DFT results

Compound, Symmetry, Method, Reuss bulk modulus at 300 K by PBEsol [GPa]
LaAsO4, I41/amd, "PBEsol, Reuss's bound at 300 K", 108